Simulation summary

Calculations on tetragonal Cu2SiSe4(101) (space group I-42m, no. 121) (d_slab = 18.9 Å) with HSE06 yield a calculated bandgap energy of 0.00 eV. Calculations on trigonal Pt2LaSrP2(11-20) (space group P-3m1, no. 164) (d_slab = 8.3 Å) with HSE06 yield a calculated bandgap energy of 0.00 eV. With r2SCAN, we obtain for the (100) surface of CaPt2AlSi (space group P4/nmm) (4.1 Å film) a calculated bandgap energy of 0.00 eV. With PBEsol, we obtain for tetragonal MoNaKO2F4(100) (space group P4/nmm, no. 129) (d_slab = 9.0 Å) a calculated bandgap energy of 1.50 eV. Calculations on tetragonal Al2MnCr(110) (space group P4mm, no. 99) (d_slab = 10.2 Å) with HSEsol yield a calculated bandgap energy of 0.00 eV. With HSEsol, we obtain for trigonal Ti2NbC3 (space group P-3m1, no. 164) a calculated bandgap energy of 0.00 eV. Calculations on a (010)-oriented film of ordered Ga0.5Al0.5N (thickness ~8 Å, In replacing the outermost Ga atoms) with HSE06 yield a calculated bandgap energy of 2.39 eV. With HSE12s, we obtain for tetragonal SnVTi(001) (space group I4/mmm, no. 139) (d_slab = 21.4 Å) a calculated bandgap energy of 0.00 eV. With r2SCAN0, we obtain for orthorhombic Bi2As2Se3O4 (space group Amm2, no. 38) a calculated bandgap energy of 1.41 eV. Calculations on trigonal AlB3P2As2(11-20) (space group P3m1, no. 156) (d_slab = 6.7 Å) with vdW-DF yield a calculated bandgap energy of 0.98 eV. With HSE06, we obtain for the (110) surface of Y5NiAu4 (space group P4/mmm) (7.5 Å film) a calculated bandgap energy of 0.00 eV. With HSE06, we obtain for monoclinic Zr5ScN6(010) (space group C2/m, no. 12) (d_slab = 14.5 Å) a calculated bandgap energy of 0.00 eV. With HSE12s, we obtain for trigonal CuAg3Co2(11-20) (space group P3m1, no. 156) (d_slab = 8.1 Å) a calculated bandgap energy of 0.00 eV. With HISS+SOC, we obtain for SrLaSi4 (space group I-4m2) a calculated bandgap energy of 0.00 eV. With HSE06, we obtain for tetragonal CuIr2Ta(100) (space group I4/mmm, no. 139) (d_slab = 5.9 Å) a calculated bandgap energy of 0.00 eV. Calculations on tetragonal NiRuTi2Sb2(110) (space group I-42d, no. 122) (d_slab = 10.6 Å) with r2SCAN yield a calculated bandgap energy of 0.23 eV.